* Mg36FeIr17 (space group P4/mmm): r2SCAN volume 17 Å³/atom
* La2Mn3ZnGe4 (1 0 4) (space group P-4m2): r2SCAN surface energy 1.1 J/m2
* CaMn8O16 (space group Pc): r2SCAN+U (remark: the magnetic order is undecided) largest atomic moment 3.27 μB, magnetisation 0.00 T, lead of parallel spins over the best other order -1 meV per magnetic atom
* Ni3Bi2S2 (space group C2/m): r2SCAN+rVV10 shear modulus 21 GPa, Young's modulus 58 GPa
* Ba8Sr2Au3WO16 (space group P-4m2): r2SCAN (remark: the magnetic order is undecided) net magnetic moment 0.0 μB/atom
* MgCd3O4 (space group P-43m), interstitial sodium atom (Na(i)): a hydrogen-like model (on r2SCAN's band mass) (remark: a hydrogen-like estimate) defect's donor level, below the conduction-band bottom 0.03 eV, defect's deepest level, from the nearer band edge 0.03 eV
* InSiTe3 (space group P-31m), interstitial hydrogen atom (H(i)): the study of a defect (r2SCAN+rVV10, against HSE06's band edges) defect's formation energy in mid-gap, under the growth that favours it 1.40 eV
* Pt5Cu3 (space group R-3m), interstitial B: r2SCAN (remark: sensitive to the k-mesh) binding energy of one added B atom -0.21 eV